Calculated properties

With DFT (r2SCAN), we obtain for AlMgYCa [P4mm] an electric field gradient V_zz at Ca of -0.50 ×10²¹ V/m², a quadrupole asymmetry parameter for calcium of 0.00, a magnitude of C_Q(Ca) of 0.491 MHz, a maximum calcium nuclear quadrupole resonance (NQR) frequency of 0.105 MHz, an electric field gradient V_zz at Y of 2.75 ×10²¹ V/m² and a quadrupole asymmetry parameter for yttrium of 0.00. With DFT (r2SCAN), we obtain for CsGaH3 [P-1] an electric field gradient V_zz at Cs of 6.08 ×10²¹ V/m², a quadrupole asymmetry parameter for cesium of 0.23, a magnitude of C_Q(Cs) of 0.505 MHz, a maximum cesium nuclear quadrupole resonance (NQR) frequency of 0.108 MHz, an electric field gradient V_zz at Ga of -4.77 ×10²¹ V/m² and a quadrupole asymmetry parameter for gallium of 0.54. Calculations on CuSc₂Sb₄ [P4̄m2] with DFT (r2SCAN) yield an electric field gradient V_zz at Sc of 0.19 ×10²¹ V/m², a quadrupole asymmetry parameter for scandium of 0.28, a magnitude of C_Q(Sc) of 1.03 MHz, a maximum scandium nuclear quadrupole resonance (NQR) frequency of 0.220 MHz, an electric field gradient V_zz at Cu of 0.91 ×10²¹ V/m² and a quadrupole asymmetry parameter for copper of 0.00. Calculations on GaMn [I4₁/amd] with DFT (r2SCAN) yield an electric field gradient V_zz at Mn of -2.70 ×10²¹ V/m², a quadrupole asymmetry parameter for manganese of 0.00, a magnitude of C_Q(Mn) of 21.5 MHz, a maximum manganese nuclear quadrupole resonance (NQR) frequency of 6.46 MHz, an electric field gradient V_zz at Ga of 6.83 ×10²¹ V/m² and a quadrupole asymmetry parameter for gallium of 0.00. Calculations on Ba6ZnGa3 [P21/m] with DFT (r2SCAN) yield an electric field gradient V_zz at Zn of 2.53 ×10²¹ V/m², a quadrupole asymmetry parameter for zinc of 0.36, a magnitude of C_Q(Zn) of 7.48 MHz and a maximum zinc nuclear quadrupole resonance (NQR) frequency of 2.19 MHz. With DFT (r2SCAN), we obtain for ordered Mg₀.₂₅Zn₁.₇₅Ga₃ [R3̄] an electric field gradient V_zz at Mg of 1.06 ×10²¹ V/m², a quadrupole asymmetry parameter for magnesium of 0.00, a magnitude of C_Q(Mg) of 5.10 MHz and a maximum magnesium nuclear quadrupole resonance (NQR) frequency of 1.53 MHz. Calculations on Tl₄OBrCl [P2₁/m] with r2SCAN+rVV10 yield an electric field gradient V_zz at O of -0.50 ×10²¹ V/m², a quadrupole asymmetry parameter for oxygen of 0.01, a magnitude of C_Q(O) of 0.311 MHz, a maximum oxygen nuclear quadrupole resonance (NQR) frequency of 0.093 MHz, an electric field gradient V_zz at Br of -5.37 ×10²¹ V/m² and a quadrupole asymmetry parameter for bromine of 0.63. Calculations on lithium cuprate [Immm] with r2SCAN+U yield an electric field gradient V_zz at Li of -0.189 ×10²¹ V/m², a quadrupole asymmetry parameter for lithium of 0.33, a magnitude of C_Q(Li) of 0.183 MHz, a maximum lithium nuclear quadrupole resonance (NQR) frequency of 0.093 MHz, an electric field gradient V_zz at Cu of -4.04 ×10²¹ V/m² and a quadrupole asymmetry parameter for copper of 0.21.